First-principles data

Calculations on Y₂BaS₃ [#164] with MACE-MPA-0 (machine-learned potential) yield a volume of 24.7 Å³/atom. Calculations on PtMg₂ [#140] with PET-OMAD-S (machine-learned potential) yield a volume of 18.6 Å³/atom. Calculations on Cd3Y3Au2Ag [P-62m] with r²SCAN yield a volume of 22.6 Å³/atom. Calculations on CaHOAt [#12] with r²SCAN yield a volume of 22.4 Å³/atom. With GGA-PBEsol, we obtain for NaAlPH [Cmc21] a volume of 17.2 Å³/atom. Calculations on Mo₆W [#139] with PET-MAD-S 1.6 (machine-learned potential) yield a volume of 15.8 Å³/atom. Calculations on PtNb₅ [#2] with r²SCAN yield a volume of 17.5 Å³/atom. With GGA-PBEsol, we obtain for Sc₅As₄Se [#71] a volume of 19.8 Å³/atom. With GGA-PBEsol, we obtain for Ti3MoCo2 [P4/mmm] a volume of 13.5 Å³/atom. With PET-MAD-S 1.6 (machine-learned potential), we obtain for In₄Cu₂Sr₃ [#12] a volume of 27.1 Å³/atom. Calculations on Al₆Ga₄PdAgLi₆ [#189] with PET-MAD-S 1.6 (machine-learned potential) yield a volume of 15.7 Å³/atom. Calculations on Pd₂Ca₂Sr [#127] with GGA-PBEsol yield a volume of 25.7 Å³/atom. With r²SCAN, we obtain for Sc₄C₃ [#220] a volume of 13.3 Å³/atom. Calculations on CoCrVNb [#139] with r2SCAN+rVV10 (remark: doubtful) yield a volume of 13.4 Å³/atom. Calculations on MnTi₃Zr₂Sc₂P₄ [#35] with GGA-PBEsol yield a volume of 15.5 Å³/atom. With GGA-PBEsol, we obtain for AgCo [#164] a volume of 13.7 Å³/atom.